Within HSE06 ΔSCF on r²SCAN+rVV10 geometries, a C atom (in C3H7O; bonded to 3 H and C; C-C 1.52 Å) of reacted iPrOH (split into C3H7O (on Si) and H (on N)) on bare β-Si3N4(0001) (coverage 0.67 per nm²) (remark: its lab check passed, but had no case like this; the surface is metastable, as it has a lower form; other products may be lower) is found to have a C 1s core ionization energy (relative to the vacuum level of the surface with no adsorbate, calibrated using one experimental peak) of 290.07 eV.
Within optB88-vdW//rev-vdW-DF2, the reaction Ru(cymene)(chd)* + O* → Ru(chd)* + cyclo[C(CH(CH3)2)CHCHC(CH3)(O)CHCH]* on Ru(10-11) (chd: 1,3-cyclohexadiene, cymene: p-cymene) (remark: this method puts whole depositions too far uphill; an adsorbate's ring lies on the surface, and has nearly left its metal) is found to have a reaction energy with each species adsorbed separately of -2.23 eV.
Within r2SCAN, O on S's site in 2H-MoS2 [P63/mmc] (2H polytype, at the measured lattice, charge 0, C3v symmetry, local vibrational mode: the 3rd highest of 3, mostly of atoms other than the defect's O, in a phonon gap) is found to have a kinetic energy fraction of the mode localised on the largest contributor of the 3 Mo neighbours at 2.06 Å from the defect O of 0.20, a fraction of the mode's kinetic energy on a Mo atom 2.06 Å from the defect's O atom (2nd largest fraction among 3 such atoms) of 0.19 and a 3rd largest fractional contribution to the mode kinetic energy among the 3 Mo neighbors 2.06 Å away from the O of the defect of 0.16.
Within LAK with a full core hole on r²SCAN geometries, an O atom (neighbours Ga at 1.90 Å (which has 4 O), Ga at 2.02 Å (5 O), In at 2.04 Å (4 O); 3.97 Å from the defect) at an O vacancy (charge +2; the missing O was bonded to 3 Ga; nearest metals Ga at 2.1 Å, Ga at 2.4 Å, Ga at 2.5 Å, In at 3.2 Å and Ga at 3.3 Å) in indium gallium oxide (amorphous, 1 In per 2 Ga) (broadening of 1 eV, energy axis shifted so the ZnO peak matches experiment) (remark: such values missed their lab check; a learned potential made the glass) is found to have an O K-edge XANES onset energy at σ = 0.25 Mb of 531.93 eV, an O K-edge XAS centroid (528–548 eV) of 538.60 eV, an energy of the 1st of 4 peaks in the oxygen K-edge X-ray absorption spectrum of 533.9 eV, an O K-edge absorption peak energy (2nd of 4 peaks) of 538.2 eV, a photon energy at the 3rd of 4 O K-edge absorption maxima of 541.8 eV and a X-ray absorption peak energy E_p (O K edge, 4th of 4 peaks) of 545.2 eV.
Within HSE06 on r²SCAN geometries, P-4m2 Si₃Ge with 7.5×10²⁰ Mn atoms/cm³ occupying 6.25% of the Ge positions (chemically ordered alloy, periodic neutral impurities, r2SCAN lattice of the undoped host, spin-orbit coupling neglected) (remark: not checked against measurements; its carriers are neither clearly free nor bound; the valence band edge is ill-defined) is found to have a calculated mean energy of the lowest majority-channel dopant-induced gap band relative to the valence-band maximum of 0.47 eV, a calculated lower band edge of the lowest impurity band in the majority-spin channel inside the gap, above the valence-band top of 0.36 eV, a calculated maximum energy of the lowest majority-spin defect band in the gap above the valence band edge of 0.88 eV, an electron filling of the lowest-lying majority-spin impurity band within the bandgap of 2.0 %, a Mn site-projected fraction of the lowest majority-channel impurity band in the gap of 22 % and a share on Mn's neighbours of the lowest majority-spin impurity band in the gap of 28 %.
The S_N-Li_Ga associate in wurtzite gallium nitride [#186] (charge -1, atom: Li with 3 N at 1.96 to 1.97 Å and 1 S at 2.22 Å, part of the defect) was studied in PBEsol ΔSCF on r²SCAN geometries (remark: such values missed their lab check, which had only other elements), where its Li 1s XPS chemical shift vs. Li on the Ga site (q = -2) equals 0.50 eV.
Within DLPNO-CCSD(T)/CBS//B3LYP-D4 plus ωB97M-V/SMD solvation, the wet-etch reaction in which aqueous F⁻ breaks the Si-Si bond of silicon modeled as a Si(SiH₃)(OH)₂-SiH₃ cluster (associative pathway, 4 additional explicit waters, etchant concentration 1 mol/L) (remark: this method missed its lab check) is found to have a G(reactant complex) − G(separated reactants) at 25 °C of 12.5 kJ/mol, a first transition-state free energy referenced to the reactants at infinite separation (silicon–fluorine bond formation, 25 °C) of 45.5 kJ/mol, a relative free energy ΔG of the adduct IM1 at 25 °C (separated reactants taken as zero) of 27.8 kJ/mol, a ΔG(TS2, Si–Si cleavage) vs. separated reactants at 25 °C of 45.4 kJ/mol, a ΔG(separated reactants → Int2) at 25 °C, with the bond cleaved and a new substituent on the central atom of 26.0 kJ/mol and a Gibbs free energy change from the separated reactants to the product complex at 25 °C of -83.6 kJ/mol.
the bond-breaking step CH₃CH(CH₃)OH* → CH₃CH(CH₂)OH* + hydrogen adatom on iridium (111) with a preadsorbed PF₃ density of 2.9 nm⁻² (cell cross-section 1.03 nm^2) was studied in RPBE//rev-vdW-DF2 (remark: any barrier to entering the layer is left out), where its transition-state energy relative to the gas-phase reactant equals 1.17 eV.
an added Co atom in a-Y₂O₃ (defect charge +1, E_F at mid-gap, mean over cells (lowest-energy site in each)) was studied in HSE06 on r²SCAN geometries (remark: not checked against measurements; a learned potential made the glass; the glass settled further in some cells), where its solution energy relative to a free Co atom equals -3.30 eV.
Within RPBE on r²SCAN geometries, Niᵢ diffusion in Ti₂AlC [#194] (remark: not checked against measurements) is found to have an activation energy for migration within the (001) plane of 0.63 eV, an E_m (3D), upper bound of 5.64 eV and a solution energy at the highest saddle point, relative to bulk Ni of 0.63 eV.
Within LDA on rescaled PBEsol geometries, the (20-21) surface of Co [P63/mmc] (unreconstructed, terrace ending in a close pair of planes, vicinal to (10-11), lowest-energy edge termination in PBEsol, whose least coordinated atom is Co with 8 neighbours) (remark: not checked against measurements) is found to have a work function Φ of 5.2 eV. In experiments on Co (phase not stated), the work function is 5 eV (clean surface in vacuum).
SiIN(C(CH₃)(NCH(CH₃)₂))(CH(CH₃)₂) on the Co/Si-terminated CoSi₂(110) surface was studied in rev-vdW-DF2 (remark: this method missed its lab check), where its formation energy against CH₄(g), NH₃(g), SiH₄(g), HI(g) and H₂(g) equals 3.97 eV.
a substitutional fluorine impurity (F_O) in low-density (5.53 g cm⁻³) amorphous InGaZnO₄ (O site, d(O–In) = 2.13, 2.16, 2.22, 2.34 Å in the pristine structure) was studied in r2SCAN (remark: a learned potential made the glass; not checked against measurements; one site in one model), where its Fermi level, counted upwards from the conduction band minimum, at which the ion takes two electrons and parts into a neutral O vacancy and a distant ion (charge +1) equals 0.48 eV.
Within rev-vdW-DF2, the adsorbed Ta(CH₃OH)(CH₃O)₄(NH₂) species on the N-terminated (10-11) facet of ε-phase TaN (remark: this method missed its lab check; some starts fell apart, so it may be short-lived) is found to have a ΔE_form, energy zero set by solid Ta and CH₄, H₂O, NH₃ and H₂ gases of -2.41 eV.
bismuth in place of an titanium atom in amorphous TiSi (sample mean, one value per site) was studied in r2SCAN (remark: not checked against measurements; a learned potential made the glass), where its E_f of the substitutional defect relative to bulk Bi and bulk Ti equals 3.04 eV.
Random substitution of silicon by lanthanum in LaSi₂ (lanthanum disilicide) [#141] (Si-site fraction 9%, overall site fraction 6.2/100) was studied in r²SCAN on PBEsol geometries (remark: from only two cells; the lattice partly rebuilt itself on relaxing; a cell changed shape, which a film might not allow), where its N(E_F) equals 0.50 states/(eV atom).
the cyclic fragment cyclo[CH₂CH₂CH₂CHCH] adsorbed at the Al/Cu-terminated (001) facet of η2-CuAl, with b < c < a was studied in optB88-vdW//rev-vdW-DF2 (remark: the same calculation in rev-vdW-DF2 missed its lab check), where its adsorption energy E_ads (negative = bound) equals -1.43 eV and its formation energy referenced to gas-phase CH₄ and H₂ equals 3.37 eV.
Within r2SCAN, vacancy-mediated migration of Cd in W₂C (ditungsten carbide) [#162] (W-site substitutional–vacancy pair, vacancy also on the W site) (remark: this method missed its lab check) is found to have an activation energy for diffusion with a frozen-in vacancy concentration of 2.89 eV.
One triplet O2 molecule in amorphous La2Si2O7 (at one cell's lowest site, centred 2.81 Å from the nearest atom of the undisturbed glass, closest contact O to O 2.65 Å, at rest) was studied in r²SCAN+rVV10 (remark: a learned potential made the glass; the search can miss sites where the gas takes an electron or reacts), where its Bader charge q_mol of the molecule equals -0.10 e, its ratio of the molecule's spin magnetic moment to its gas-phase value equals 0.96, its intramolecular bond length equals 1.230 Å, its maximum host-atom displacement equals 0.15 Å and its glass deformation energy E_def equals 0.04 eV.
Within BEEF-vdW on rescaled rev-vdW-DF2 geometries, Nb in place of one Si atom 5.4 Å below the Sc-terminated ScSi(010) surface (axes c < a < b) (remark: the same calculation in rev-vdW-DF2 missed its lab check on pure metals) is found to have an E_f(Nb_Si) with respect to solid Nb and Si of 3.59 eV.
An O atom (neighbours Ga at 1.88 Å (which has 4 O), Zn at 2.00 Å (4 O), Zn at 2.06 Å (4 O), In at 2.37 Å (7 O)) in amorphous oxide with a metal composition of In:Ga:Zn = 1:2:1 (sample 5, generated by quenching, no defect introduced) was studied in r²SCAN ΔSCF (remark: not checked against measurements; a learned potential made the glass), where its O 1s core-level binding energy shift relative to the O average in the defect-free film equals -0.30 eV.
The ligand transfer F* + CF3COOH → CF3COO* + HF, which hands CF3COO to a top Zn atom (originally bonded to 4 F and 1 O) on fluorinated ZnO(10-10) in the wurtzite structure, 11.9×10¹⁴ F/cm² (1.34 nm^2 surface supercell) was studied in rev-vdW-DF2//r²SCAN+rVV10 (remark: not checked against measurements; the product has a lower form; the surface is metastable, as it has a lower form), where its energy change of reaction, separated reactants to products after desorption equals -0.03 eV and its product desorption energy equals 0.47 eV.
Within DD-r²SCAN, the V_Al-Hf_Al associate in α-alumina (lowest-energy configuration for each charge state) (remark: not checked against measurements) is found to have a lowest principal value of the force dipole tensor at defect charge q = -2, Fermi level at the top of the valence band (positive when it dilates the crystal) of 19.5 eV, a second-largest principal value of the elastic dipole tensor P_ij at q = -2 with the Fermi level at the valence band edge (positive sign for expansion) of 21.2 eV and a largest principal value of the elastic dipole tensor in charge state -2 with the Fermi level at the VBM (positive for lattice expansion) of 30.9 eV.
The reaction Si-O + CH3OH → Si-OCH3 + H-O of one molecule with one Si-O bond in HfSiO₄ in the amorphous state (mean from a sample of 3 typical bonds) was studied in r²SCAN on r²SCAN+rVV10 geometries (remark: barely checked against measurements; a learned potential made the glass; probably about 0.2 eV too low, to judge by coupled cluster on molecules; the search is unsure in glasses with a metal; at some sites the attacked bond doesn't fully break; at some sites a higher saddle may lie on the way; at some sites it includes the molecule's move from another atom, where it may react more easily), where its activation barrier ΔE‡ referenced to the molecule's most stable precursor state at the bond equals 1.62 eV.